Simulation summary

crystal, symmetry, system, functional, remark, result
wurtzite AlN, P63mc, "Se on N's site, net spin 0 μB at charge +1 and 1 μB at charge 0", HISS, -, configuration coordinate displacement ΔQ for the +1/0 transition 2.02 amu^½ Å; largest atomic displacement between the +1 and 0 charge states 0.20 Å
β-gallium oxide, -, "defect pair of hydrogen in an interstitial position and a native oxygen interstitial, net magnetization 1 μB (q = 0), 0 μB (q = -1), metastable geometry for q = 0", DD-r2SCAN, one charge is never the lowest (negative U), configuration coordinate displacement ΔQ for the 0/-1 transition 5.09 amu^½ Å; largest atomic displacement between the 0 and -1 charge states 0.54 Å
zinc oxide, -, "carbon at the oxygen position, net magnetization 0 μB (q = +6), 1 μB (q = +5), metastable geometry for q = +6", hybrid DFT (HSE06), one charge is never the lowest (negative U); an unsure charge correction, configuration coordinate displacement ΔQ for the +6/+5 transition 9.89 amu^½ Å; largest atomic displacement between the +6 and +5 charge states 0.83 Å
rutile (titanium dioxide), -, "cobalt at the titanium position, spin magnetic moments of 2 and 1 μB in charge states +1 and 0, respectively", hybrid DFT (HSE06), one charge is never the lowest (negative U); the same atoms are lower as another defect; depends on the cell's size, configuration coordinate displacement ΔQ for the +1/0 transition 4.70 amu^½ Å; largest atomic displacement between the +1 and 0 charge states 0.26 Å
zircon-type ZrSiO4, -, "nitrogen at the oxygen position, spin magnetic moments of 1 and 0 μB in charge states 0 and -1, respectively", hybrid DFT (HSE06), -, configuration coordinate displacement ΔQ for the 0/-1 transition 2.09 amu^½ Å; largest atomic displacement between the 0 and -1 charge states 0.14 Å
monoclinic hafnium oxide, P2_1/c, "defect pair of lanthanum at the hafnium position and copper in an interstitial position, spin magnetic moments of 1 and 0 μB in charge states -1 and -2, respectively", DD-r2SCAN, one charge is never the lowest (negative U), configuration coordinate displacement ΔQ for the -1/-2 transition 2.62 amu^½ Å; largest atomic displacement between the -1 and -2 charge states 0.17 Å
cubic diamond (carbon), -, "sulfur–vacancy pair, spin magnetic moments of 0 and 1 μB in charge states 0 and -1, respectively", DFT (r2SCAN), -, configuration coordinate displacement ΔQ for the 0/-1 transition 0.45 amu^½ Å; largest atomic displacement between the 0 and -1 charge states 0.04 Å
silicon, -, "defect pair of a carbon substitutional and nitrogen in an interstitial position, spin magnetic moments of 1 and 0 μB in charge states 0 and -1, respectively", HISS, -, configuration coordinate displacement ΔQ for the 0/-1 transition 1.26 amu^½ Å; largest atomic displacement between the 0 and -1 charge states 0.19 Å
magnesium oxide, -, "germanium at the magnesium position, spin magnetic moments of 1 and 0 μB in charge states +1 and 0, respectively", HISS, one charge is never the lowest (negative U), configuration coordinate displacement ΔQ for the +1/0 transition 1.67 amu^½ Å; largest atomic displacement between the +1 and 0 charge states 0.19 Å
interstitial H in the near-interface region of the Al2O3/As-terminated GaAs(001) system, -, "3.5 Å into the amorphous Al2O3 from interface 2, the lower As-terminated (001) face of GaAs against Al2O3, bonded to 1 O at charge +1, bonded to 1 Al at charge -1", hybrid DFT (HSE06), one site in one model; its depth differs with its charge; this method missed its lab check; includes rebonding, configuration coordinate displacement ΔQ for the +1/-1 transition 9.6 amu^½ Å
V_O defect in the interface region of a-HfO2 on a-In2O3, -, "a-In2O3 side, 5.0 Å from interface 1, site with 4 In nearest neighbors", hybrid DFT (HSE06), one site in one model; one charge is only metastable; the defect moves or rebonds away from this site; not converged with the cell's size; a lower structure may be missing; this method missed its lab check; includes rebonding, configuration coordinate displacement ΔQ for the +2/0 transition 29.5 amu^½ Å
tetragonal SrTiO3, I4/mcm, "vacancy of Ti, net spin 1 μB at charge -1 and 0 μB at charge -2, in a metastable form at charge -2", DD-r2SCAN, one charge is never the lowest (negative U); depends on the cell's size; may include a distortion of the host itself, configuration coordinate displacement ΔQ for the -1/-2 transition 3.03 amu^½ Å; largest atomic displacement between the -1 and -2 charge states 0.29 Å
α-alumina, -, "gold at the aluminum position, spin magnetic moments of 1 and 2 μB in charge states +1 and 0, respectively", DD-r2SCAN, -, configuration coordinate displacement ΔQ for the +1/0 transition 1.84 amu^½ Å; largest atomic displacement between the +1 and 0 charge states 0.13 Å
α-quartz silica, -, "defect pair of zirconium at the silicon position and a native oxygen interstitial, net magnetization 1 μB (q = -1), 0 μB (q = -2), metastable geometry for q = -1", DD-r2SCAN, -, configuration coordinate displacement ΔQ for the -1/-2 transition 3.49 amu^½ Å; largest atomic displacement between the -1 and -2 charge states 0.40 Å
2H-tungsten disulfide, -, "hydrogen in an interstitial position, spin magnetic moments of 1 and 0 μB in charge states 0 and -1, respectively", DFT (r2SCAN), -, configuration coordinate displacement ΔQ for the 0/-1 transition 1.19 amu^½ Å; largest atomic displacement between the 0 and -1 charge states 0.20 Å
N_O defect near the interface between amorphous Al2O3 and the amorphous In3GaZn2O8 beneath it, -, "interface 1, depth 2.4 Å into a-In3GaZn2O8, CN(Ga) = 2, CN(Zn) = 1", hybrid DFT (HSE06), one site in one model; a metastable level; the glass itself may hold the carrier; includes a wider rearrangement of the stack; not converged with the cell's size; this method missed its lab check; includes rebonding, configuration coordinate displacement ΔQ for the +4/+3 transition 17.3 amu^½ Å
HfZrO4, Pc, "Al on Zr's site next to interstitial H, net spin 1 μB at charge +1 and 0 μB at charge 0", hybrid DFT (HSE06), the same atoms are lower as another defect, configuration coordinate displacement ΔQ for the +1/0 transition 3.80 amu^½ Å; largest atomic displacement between the +1 and 0 charge states 0.37 Å
4H-silicon carbide, P6_3mc, "aluminum at the carbon position, C(h) site, total magnetization 2 μ_B (q = +1) and 1 μ_B (q = 0)", DFT (r2SCAN), the same atoms are lower as another defect; the spin is unsure, configuration coordinate displacement ΔQ for the +1/0 transition 0.81 amu^½ Å; largest atomic displacement between the +1 and 0 charge states 0.07 Å
monoclinic zirconia, P2_1/c, "platinum at the zirconium position, spin magnetic moments of 1 and 0 μB in charge states +1 and 0, respectively", HISS, -, configuration coordinate displacement ΔQ for the +1/0 transition 2.60 amu^½ Å; largest atomic displacement between the +1 and 0 charge states 0.18 Å
rhombohedral lanthanum aluminate, R-3c, "chromium at the aluminum position, spin magnetic moments of 1 and 2 μB in charge states +2 and +1, respectively", DFT (r2SCAN), -, configuration coordinate displacement ΔQ for the +2/+1 transition 1.46 amu^½ Å; largest atomic displacement between the +2 and +1 charge states 0.07 Å
zinc telluride, -, "copper at the zinc position, spin magnetic moments of 1 and 0 μB in charge states 0 and -1, respectively", HISS, -, configuration coordinate displacement ΔQ for the 0/-1 transition 2.04 amu^½ Å; largest atomic displacement between the 0 and -1 charge states 0.06 Å
wurtzite GaN, P63mc, "As on N's site next to interstitial N, net spin 1 μB at charge +2 and 0 μB at charge +1", hybrid DFT (HSE06), it has rearranged away from the named sites; one charge is never the lowest (negative U); the pair isn't bound at some charges, configuration coordinate displacement ΔQ for the +2/+1 transition 1.97 amu^½ Å; largest atomic displacement between the +2 and +1 charge states 0.13 Å
IGZO, P2/m, "defect pair of aluminum at the gallium position and a vacancy on the gallium sublattice, no cation disorder, net spin moment per supercell 1 μB in charge state 0 and 0 μB in charge state -1", DD-r2SCAN, one charge is never the lowest (negative U), configuration coordinate displacement ΔQ for the 0/-1 transition 4.25 amu^½ Å; largest atomic displacement between the 0 and -1 charge states 0.36 Å
quartz-type germanium dioxide, -, "boron at the germanium position, spin magnetic moments of 1 and 0 μB in charge states 0 and -1, respectively", DFT (r2SCAN), -, configuration coordinate displacement ΔQ for the 0/-1 transition 5.94 amu^½ Å; largest atomic displacement between the 0 and -1 charge states 0.68 Å